DFT results

Formula & Symmetry & Case & Method & Cell parameter a [angstrom] & Unit-cell parameter b [angstrom] & Length of lattice vector c [angstrom] & Average nearest-neighbor distance at the 6-coordinate dopant site [angstrom] & ΔV$_{atom}$/V$_{atom}$ [%] \\
\hline
Nb$_2$Tl$_5$S$_4$Br$_9$ & No. 71 & I substituting for Br (site 1 of 3), with 5.56% iodine & DFT-HSE06 & 7.421 & 10.31 & 16.36 & 3.733 & 1.200 \\